wurtzite gallium mononitride (#186), indium–vacancy defect pair (InGa–VN), charge +3, atom: Ga with 3 N at 1.87 to 1.88 Å, 2.3 Å from the defect by HSE06 ΔSCF on r2SCAN geometries (remark: such values missed their lab check, which had only other elements) => Ga 2p core-level shift relative to the perfect crystal 2.08 eV
amorphous Al2O3 on bixbyite In2O3(001), O atom (bonded to 1 H at 0.98 Å and 3 In at 2.27 to 2.30 Å; bonded to the added H; 2.8 Å into the bixbyite In2O3 from the interface) at Hf on In's site with added H (charge +2; 3.6 Å into the bixbyite In2O3 from the interface) in a stack by HSE06 ΔSCF (remark: atoms' shifts narrowly missed their lab check; one small model of the interface) => O 1s core-level shift (CLS) referenced to the same atom in the defect-free cell 2.53 eV
amorphous In-Ga oxide (In:Ga = 2:1), H atom (neighbours Ga at 1.77 Å (which has 4 O), In at 1.88 Å (5 O); nearest O at 2.21 and 2.34 Å) at interstitial H (charge -1; as H on metal; nearest metals Ga at 1.8 Å, In at 1.9 Å, Ga at 2.5 Å, Ga at 2.9 Å and Ga at 3.1 Å) by DFT-r2SCAN (remark: such values missed their lab check, which had only other elements; a learned potential made the glass; usually not the lowest form at this charge; the sign means little, as η is near 1) => NQCC C_Q for ²H 0.037 MHz, quadrupole asymmetry parameter η 0.99
the third intermediate in the aqueous cleavage of the Si-O bond of SiF3-OSi(OH)3 (a cluster model of SiO2) by HF, 6 further explicit waters, etchant at 1 mol/L, associative path; at this point: adduct by B3LYP-D4/C-PCM => d(Si–O) for the bond to the leaving group 1.906 Å
AlN(101̄0) with one OH on each surface Al atom and one H on each surface N atom, intact adsorbed SiCl4, adsorption density 1.08 nm⁻² by r2SCAN on r2SCAN+rVV10 geometries (remark: the surface is metastable, as it has a lower form; at best metastable, as a reacted form is lower) => adsorption-induced vacuum level shift ΔE_vac (relative to the surface without adsorbate) 1.60 eV
SiH4 adsorbed on Ru(0001) precovered with 11.8 F per nm², 1.02 nm² cell by RPBE//rev-vdW-DF2 (remark: the same calculation in rev-vdW-DF2 missed its lab check on clean surfaces) => E_ads (negative if bound) -0.01 eV
the reaction Si3H8* → SiH3SiHSiH3* + H* on Si-terminated TaSi2(10-12) precovered with 7.9 Br per nm², 1.53 nm² cell by harmonic transition-state theory on r2SCAN+rVV10//rev-vdW-DF2 (remark: the same calculation in rev-vdW-DF2 missed its lab check on clean surfaces' barriers; the layer has a lower arrangement that the search missed; the surface itself rearranges; the layer rearranges into a higher form than its reference, and a lower one may exist; may include a further rebuilding of the surface; only an estimate, as no saddle converged) => common logarithm of the reaction probability per surface collision from the gas phase at 300 °C, layer blocking not included -17.1
CO adsorption on the pristine 2×1 diamond(100) surface with symmetric dimers, adsorbed without dissociation, 0.99/nm² by ωB97M-V//r2SCAN+rVV10 (remark: the same calculation in r2SCAN+rVV10 missed its lab check) => adsorption energy E_ads (negative = exothermic) -1.13 eV